DFT results

At the PBEsol on HSE06 geometries level, a vacancy of Ge next to interstitial H in rutile GeO2 [P42/mnm] (charge -2, spin 1/2, about Cs symmetry, nucleus: Ge with 6 O at 1.86 to 1.92 Å, 1.92 Å from the atom with the most spin) shows a quadrupole coupling eQVzz/h of ⁷³Ge of 10.1 MHz and a net spin on the atom (in its Voronoi cell) of -0.006 electrons.